Simulation summary

crystal  space group  method  volume [Å3/atom]
NiRaC$_{2}$  P4/nmm  r2SCAN  22.4